Formula, Space group, Case, Functional, Remark, Result
AlN, -, "(Mg_Al + Be_Al) complex, most stable geometry for each charge state", DD-r²SCAN, the pair may not be bound; not checked against measurements, "lowest principal value of the elastic dipole (positive if it expands the crystal) (charge -2, Fermi level at the valence band top) -10.9 eV; middle principal value of the elastic dipole (positive if it expands the crystal) (charge -2, Fermi level at the valence band top) 10.2 eV; highest principal value of the elastic dipole (positive if it expands the crystal) (charge -2, Fermi level at the valence band top) 10.7 eV"
cubic ZnS, -, "(V_Zn + Al_Zn) complex, at the lowest point of the migration energy curve", hybrid DFT (HSE06), not checked against measurements, "lowest principal value of the elastic dipole (positive if it expands the crystal) (charge -1, Fermi level at the valence band top) -4.3 eV; middle principal value of the elastic dipole (positive if it expands the crystal) (charge -1, Fermi level at the valence band top) -4.1 eV; highest principal value of the elastic dipole (positive if it expands the crystal) (charge -1, Fermi level at the valence band top) -3.5 eV"
zinc-blende GaAs, F-43m, "As on Ga's site next to Se on As's site, in its lowest form at each charge", DD-r²SCAN, -, "lowest principal value of the elastic dipole (positive if it expands the crystal) (charge +1, Fermi level at the valence band top) 0.9 eV; middle principal value of the elastic dipole (positive if it expands the crystal) (charge +1, Fermi level at the valence band top) 0.9 eV; highest principal value of the elastic dipole (positive if it expands the crystal) (charge +1, Fermi level at the valence band top) 15.0 eV"
baddeleyite-type HfO₂, -, "(Si_Hf + Ca_Hf) complex, most stable geometry for each charge state", DFT (r2SCAN), not checked against measurements, "lowest principal value of the elastic dipole (positive if it expands the crystal) (charge -2, Fermi level at the valence band top) -5.6 eV; middle principal value of the elastic dipole (positive if it expands the crystal) (charge -2, Fermi level at the valence band top) 12.9 eV; highest principal value of the elastic dipole (positive if it expands the crystal) (charge -2, Fermi level at the valence band top) 20.9 eV"
sapphire (Al₂O₃), -, "(Hᵢ + Hf_Al) complex, most stable geometry for each charge state", hybrid DFT (HSE06), the pair may not be bound; not checked against measurements, "lowest principal value of the elastic dipole (positive if it expands the crystal) (charge +2, Fermi level at the valence band top) 14.0 eV; middle principal value of the elastic dipole (positive if it expands the crystal) (charge +2, Fermi level at the valence band top) 20.9 eV; highest principal value of the elastic dipole (positive if it expands the crystal) (charge +2, Fermi level at the valence band top) 43.1 eV"
Nb, Im-3m, "Pd on Nb's site next to a vacancy of Nb, in the lowest form on its migration path", RPBE, the same calculation in PBEsol missed its lab check, lowest principal value of the elastic dipole (positive if it expands the crystal) -11.9 eV; middle principal value of the elastic dipole (positive if it expands the crystal) -11.9 eV; highest principal value of the elastic dipole (positive if it expands the crystal) -10.0 eV
α-quartz GeO₂, "P3₁21, #152", "Beᵢ center, at the lowest point of the migration energy curve", DFT (r2SCAN), not checked against measurements, "lowest principal value of the elastic dipole (positive if it expands the crystal) (charge +2, Fermi level at the valence band top) -3.4 eV; middle principal value of the elastic dipole (positive if it expands the crystal) (charge +2, Fermi level at the valence band top) 1.0 eV; highest principal value of the elastic dipole (positive if it expands the crystal) (charge +2, Fermi level at the valence band top) 2.2 eV"
ZnO, -, "(Si_Zn + N_O) complex, most stable geometry for each charge state", DFT (r2SCAN), not checked against measurements, "lowest principal value of the elastic dipole (positive if it expands the crystal) (charge +1, Fermi level at the valence band top) -2.9 eV; middle principal value of the elastic dipole (positive if it expands the crystal) (charge +1, Fermi level at the valence band top) -2.6 eV; highest principal value of the elastic dipole (positive if it expands the crystal) (charge +1, Fermi level at the valence band top) -2.4 eV"
Pt, -, "(V_Pt + Sn_Pt) complex, at the lowest point of the migration energy curve", RPBE, the same calculation in PBEsol missed its lab check, lowest principal value of the elastic dipole (positive if it expands the crystal) -5.1 eV; middle principal value of the elastic dipole (positive if it expands the crystal) -3.1 eV; highest principal value of the elastic dipole (positive if it expands the crystal) -2.9 eV
ZnTe, -, "(V_Zn + V_Zn) complex, most stable geometry for each charge state", hybrid DFT (HSE06), the pair may not be bound; not checked against measurements, "lowest principal value of the elastic dipole (positive if it expands the crystal) (charge -4, Fermi level at the valence band top) -8.3 eV; middle principal value of the elastic dipole (positive if it expands the crystal) (charge -4, Fermi level at the valence band top) -7.3 eV; highest principal value of the elastic dipole (positive if it expands the crystal) (charge -4, Fermi level at the valence band top) -7.1 eV"
beta-Ga2O3, C2/m, "Hf on Ga's site next to N on O's site, in its lowest form at each charge", hybrid DFT (HSE06), the pair may not be bound; the supercell may bias an open shell's anisotropy; not checked against measurements, "lowest principal value of the elastic dipole (positive if it expands the crystal) (charge +1, Fermi level at the valence band top) 8.0 eV; middle principal value of the elastic dipole (positive if it expands the crystal) (charge +1, Fermi level at the valence band top) 12.2 eV; highest principal value of the elastic dipole (positive if it expands the crystal) (charge +1, Fermi level at the valence band top) 13.9 eV"
cubic BAs, F-43m, "Zr on B's site next to a vacancy of B, in the lowest form on its migration path", DFT (r2SCAN), a rival form or path lies close; not checked against measurements, "lowest principal value of the elastic dipole (positive if it expands the crystal) (charge -2, Fermi level at the valence band top) -1.5 eV; middle principal value of the elastic dipole (positive if it expands the crystal) (charge -2, Fermi level at the valence band top) 23.6 eV; highest principal value of the elastic dipole (positive if it expands the crystal) (charge -2, Fermi level at the valence band top) 24.3 eV"
4H-SiC, "P6₃mc, #186", "(Cl_C + As_Si) complex, most stable geometry for each charge state", hybrid DFT (HSE06), not checked against measurements, "lowest principal value of the elastic dipole (positive if it expands the crystal) (charge +2, Fermi level at the valence band top) 14.6 eV; middle principal value of the elastic dipole (positive if it expands the crystal) (charge +2, Fermi level at the valence band top) 23.2 eV; highest principal value of the elastic dipole (positive if it expands the crystal) (charge +2, Fermi level at the valence band top) 26.5 eV"
GaP, -, "Cr_Ga center, most stable geometry for each charge state", DFT (r2SCAN), not checked against measurements, lowest principal value of the elastic dipole (positive if it expands the crystal) (charge 0) -2.4 eV; middle principal value of the elastic dipole (positive if it expands the crystal) (charge 0) -2.0 eV; highest principal value of the elastic dipole (positive if it expands the crystal) (charge 0) 4.4 eV
MgO, Fm-3m, "B on Mg's site next to Ti on Mg's site, in its lowest form at each charge", DD-r²SCAN, the supercell may bias an open shell's anisotropy; not checked against measurements, "lowest principal value of the elastic dipole (positive if it expands the crystal) (charge +2, Fermi level at the valence band top) 3.2 eV; middle principal value of the elastic dipole (positive if it expands the crystal) (charge +2, Fermi level at the valence band top) 4.5 eV; highest principal value of the elastic dipole (positive if it expands the crystal) (charge +2, Fermi level at the valence band top) 10.6 eV"
ZrSiO4, I41/amd, "N on O's site next to P on Si's site, in its lowest form at each charge", hybrid DFT (HSE06), not checked against measurements, "lowest principal value of the elastic dipole (positive if it expands the crystal) (charge -2, Fermi level at the valence band top) 8.8 eV; middle principal value of the elastic dipole (positive if it expands the crystal) (charge -2, Fermi level at the valence band top) 10.0 eV; highest principal value of the elastic dipole (positive if it expands the crystal) (charge -2, Fermi level at the valence band top) 22.4 eV"
rutile SnO₂, -, "(V_Sn + Ta_Sn) complex, most stable geometry for each charge state", DFT (r2SCAN), the supercell may bias an open shell's anisotropy; not checked against measurements, "lowest principal value of the elastic dipole (positive if it expands the crystal) (charge -2, Fermi level at the valence band top) 1.1 eV; middle principal value of the elastic dipole (positive if it expands the crystal) (charge -2, Fermi level at the valence band top) 5.8 eV; highest principal value of the elastic dipole (positive if it expands the crystal) (charge -2, Fermi level at the valence band top) 11.6 eV"
Si, -, "(Cᵢ + Sb_Si) complex, most stable geometry for each charge state", DFT (r2SCAN), -, "lowest principal value of the elastic dipole (positive if it expands the crystal) (charge -1, Fermi level at the valence band top) 1.2 eV; middle principal value of the elastic dipole (positive if it expands the crystal) (charge -1, Fermi level at the valence band top) 7.4 eV; highest principal value of the elastic dipole (positive if it expands the crystal) (charge -1, Fermi level at the valence band top) 21.1 eV"
HfZrO₄, "Pc, #7", "(Y_Hf + Al_Zr) complex, ordered alloy, ground-state structure in each charge state", hybrid DFT (HSE06), not checked against measurements, lowest principal value of the elastic dipole (positive if it expands the crystal) (charge 0) 4.2 eV; middle principal value of the elastic dipole (positive if it expands the crystal) (charge 0) 11.0 eV; highest principal value of the elastic dipole (positive if it expands the crystal) (charge 0) 11.7 eV
theta-TaN, -, "(V_N + P_N) complex, at the lowest point of the migration energy curve", RPBE, a rival form or path lies close; a doubtful electronic state; not checked against measurements, lowest principal value of the elastic dipole (positive if it expands the crystal) 21.6 eV; middle principal value of the elastic dipole (positive if it expands the crystal) 21.6 eV; highest principal value of the elastic dipole (positive if it expands the crystal) 22.3 eV
diamond (C), -, "(V_C + Mg_C) complex, most stable geometry for each charge state", hybrid DFT (HSE06), -, "lowest principal value of the elastic dipole (positive if it expands the crystal) (charge -2, Fermi level at the valence band top) 1.2 eV; middle principal value of the elastic dipole (positive if it expands the crystal) (charge -2, Fermi level at the valence band top) 27.6 eV; highest principal value of the elastic dipole (positive if it expands the crystal) (charge -2, Fermi level at the valence band top) 27.6 eV"
monoclinic ZrO₂, "P2₁/c, #14", "(Nb_Zr + La_Zr) complex, most stable geometry for each charge state", DFT (r2SCAN), the pair may not be bound; the supercell may bias an open shell's anisotropy; not checked against measurements, "lowest principal value of the elastic dipole (positive if it expands the crystal) (charge -2, Fermi level at the valence band top) 12.5 eV; middle principal value of the elastic dipole (positive if it expands the crystal) (charge -2, Fermi level at the valence band top) 17.6 eV; highest principal value of the elastic dipole (positive if it expands the crystal) (charge -2, Fermi level at the valence band top) 25.7 eV"
wurtzite GaN, P63mc, "Be on Ga's site next to S on N's site, in its lowest form at each charge", DD-r²SCAN, not checked against measurements, lowest principal value of the elastic dipole (positive if it expands the crystal) (charge 0) 4.6 eV; middle principal value of the elastic dipole (positive if it expands the crystal) (charge 0) 5.1 eV; highest principal value of the elastic dipole (positive if it expands the crystal) (charge 0) 8.2 eV
HfSiO4, I41/amd, "Ti on Hf's site next to interstitial H, in its lowest form at each charge", DFT (r2SCAN), the supercell may bias an open shell's anisotropy; not checked against measurements, lowest principal value of the elastic dipole (positive if it expands the crystal) (charge 0) -1.8 eV; middle principal value of the elastic dipole (positive if it expands the crystal) (charge 0) 0.0 eV; highest principal value of the elastic dipole (positive if it expands the crystal) (charge 0) 3.5 eV